{"formula": "GeBi3SbS7", "sg": "P3m1", "case": "-1% biaxial strain in the (0001) plane", "xc": "WC", "calculated smallest direct gap [eV]": 0.484}
{"formula": "zinc blende SiGe", "case": "+1% biaxial strain in the (001) plane, other dimensions held", "xc": "PBE0", "calculated smallest direct gap [eV]": 3.130}
{"formula": "AuCuSn2", "sg": "Pnnm", "xc": "MACE-MPA-0 (machine-learned potential)", "volume [Å³/atom]": 21.7}
{"formula": "Mo4S7Se", "sg": "P3m1", "case": "at 4 GPa", "xc": "HSE06@PBE", "calculated band gap [eV]": 0.85}
{"formula": "YbGePCl", "sg": "R3m", "xc": "rev-vdW-DF2", "remark": "4f levels left out", "hole mass (harmonic mean over directions) [m_e]": 0.768}
{"formula": "NaSbS3", "sg": "R3c", "xc": "DFT (PBEsol)", "volume [Å³/atom]": 22.5}
{"formula": "Mn3CoCu2Al6", "sg": "P4/mmm", "xc": "SevenNet-0 (machine-learned potential)", "shear modulus (Hill average) [GPa]": 52.06, "Young's modulus (Hill average) [GPa]": 137.8, "elastic constant C11 [GPa]": 203.6, "elastic constant C12 [GPa]": 96.76, "elastic constant C13 [GPa]": 116.4, "elastic constant C33 [GPa]": 132.6}
{"formula": "TiVO4", "sg": "I-4m2", "case": "-3.6% uniaxial strain along [001], other dimensions held", "xc": "DFT (PBE)", "mean distance to the nearest neighbour [Å]": 1.917, "shortest distance from Ti to its first shell of neighbours [Å]": 1.923, "longest distance from Ti to its first shell of neighbours [Å]": 2.004}
{"formula": "Ni2PtPd", "sg": "I4/mmm", "xc": "r2SCAN+rVV10", "magnetic moment [μB/atom]": 0.62}
{"formula": "Ba2SrV2O7", "sg": "I4/mmm", "xc": "DFT (r2SCAN)", "largest spin moment on one atom [μB]": 0.930}
{"formula": "rock salt AlP", "sg": "Fm-3m", "xc": "DFT (PBEsol)", "bulk modulus [GPa]": 109, "experiment": "AlP (F-43m): bulk modulus = 95 GPa"}
{"formula": "PbCdSe2", "sg": "R-3m", "case": "+1.5% biaxial strain in the (0001) plane", "xc": "DFT (r2SCAN)", "volume [Å³/atom]": 26.4}
{"formula": "FeB-type TiSi", "sg": "Pnma", "xc": "RPBE", "volume [Å³/atom]": 15.2}
{"formula": "CdZn9", "sg": "Amm2", "case": "at 7.5 GPa", "xc": "PET-MAD-S 1.6 (machine-learned potential)", "volume [Å³/atom]": 13.8}
{"formula": "BaB2S4", "sg": "Cc", "case": "+1.2% biaxial strain in the (100) plane", "xc": "DFT (PBEsol)", "calculated band gap [eV]": 2.53}
{"formula": "Mo2S3Se", "case": "two-dimensional (2D) nanosheet", "xc": "PET-OMat-S (machine-learned potential)", "formation energy [eV/atom]": -0.84}